DFT results

Q: What does r2SCAN+SOC give for SrAu$_{2}$Si$_{2}$ (I4/mmm, tetragonal)?
A: The N(E) within ~0.2 eV of E$_{F}$ is 0.298 states/eV per atom.

Q: What does DFT-PBEsol give for MgY$_{2}$O$_{4}$ (Imma, orthorhombic)?
A: The lowest zone-centre optic mode frequency (negative when imaginary) is 101.2 cm-1, the relative permittivity ε$_{r}$ (electronic contribution, averaged over directions) is 3.905, the mean κ$_{lat}$ (T = 300 K) is 6.350 W m⁻¹ K⁻¹, the isotropic average of the lattice thermal conductivity tensor at 300 K in the absence of isotopic disorder is 6.357 W m⁻¹ K⁻¹ and the n$_{avg}$ (long-wavelength limit, mean over directions) is 1.976.

Task: estimate the DFT-r2SCAN result for Pb4CdTe5 (I4/mmm).
Answer: heat of formation -0.5 eV atom⁻¹

Q: What does SG4 give for Ti$_{2}$ZnSn (C2/m, monoclinic)?
A: The computed bandgap energy is 0.0 eV.

Task: estimate the r2SCAN+rVV10 result for Ge2S3Se (Pm).
Answer: unit-cell parameter a 5.978 Å, lattice parameter b 3.462 Å, lattice parameter c 5.982 Å, D$_{calc}$ 4.297 g/cc, mean NN distance 2.426 Å and cell angle beta (conventional cell) 90.01 degrees

Q: What does PBEsol+DMFT give for KRhSe2 (R3m)?
A: The largest long-lived d-shell local moment in the paramagnetic state is 0.028 μB and the maximum instantaneous local moment of a d shell is 1.166 μB.

Task: estimate the rev-vdW-DF2 result for Au6InSn (Fm-3m) (remark: doubtful: it includes the strain energy of another functional's geometry).
Answer: heat of formation 0.0 eV atom⁻¹

Task: estimate the DFT-PBEsol result for Ta$_{3}$C$_{2}$S (P6$_{3}$/mmc, hexagonal).
Answer: average volume per atom 12 Å3/atom

Task: estimate the DFT-PBEsol result for W$_{2}$IrCu (I4/mmm, tetragonal).
Answer: bulk elastic modulus 300 GPa

Q: What does EAM (force field) give for γ-TiAl (strained +2.4% in shear between [001] and [110]) (remark: without LO-TO splitting)?
A: The highest optical phonon frequency at Γ is 416 cm-1.

Task: estimate the HSE06+BSE result for ZnAl$_{2}$Se$_{4}$ (P$\bar{4}$2m, tetragonal).
Answer: n$_{BSE}$(589 nm) 2.756

Task: estimate the WC result for PdPtAgGa (I4/mmm, tetragonal).
Answer: heat of formation -0.4 eV atom⁻¹